[rev-vdW-DF2//r²SCAN+rVV10] otherwise H-covered 4H-SiC(0001) with bilayer steps, reaction C3H8(g) → CH(CH3)2* + H* (dissociative adsorption; CH(CH3)2 goes to the Si atom and H to the C atom) at an atom of a step's edge and a top atom bonded to it (bare C and bare Si), 2.62 nm² cell (remark: not checked against measurements): adsorption energy prior to reaction, negative for binding = -0.39 eV, E(product) − E(separated reactants) = -2.57 eV